DFT results

| formula | system | functional | remark | result |
|---|---|---|---|---|
| α-cristobalite SiO2(101) surface with a single-silanol density of 4.9 nm⁻² | reaction O-Hf(C5H5)(NMe2)2* + NH3 → O-Hf(NH2)(NMe2)2* + CpH (co-reactant's ligand exchange; following O-H* + HfCp(NMe2)3 → O-Hf(C5H5)(NMe2)2* + HNMe2; the grafted Hf is bonded to one O of the surface), periodic surface cell, 1.63 nm² | HSE06-D3(BJ)//r²SCAN+rVV10 | r2SCAN+rVV10 missed its lab check on barriers; a barrierless path may exist; a higher saddle may lie on the way | E_a from the adsorbed state 1.59 eV; apparent activation energy (TS relative to the separated reactants) 0.86 eV; E_b,rev referenced to the adsorbed products 0.45 eV; energetic span δE, max(E_j − E_i) with state j after state i, desorption included 1.71 eV |
| otherwise clean Si(001)-2×1 with its in-plane lattice constant strained by +1.5% | reaction PH2* → PH* + H* (decomposition of an adsorbed fragment; the group's H moves to a surface Si atom that is two bonds from its site, and its P atom bonds to a surface Si atom that is bonded to its site) at the two atoms of one dimer (Si-PH2 and Si-H), periodic surface cell, 2.44 nm² | rev-vdW-DF2//r²SCAN+rVV10 | r2SCAN+rVV10 missed its lab check on barriers; a bare dimer is flat rather than buckled in some state; a spin crossing wasn't calculated; on this stretched face a flat dimer may be lower | activation barrier 0.97 eV; E_a,rev 0.98 eV |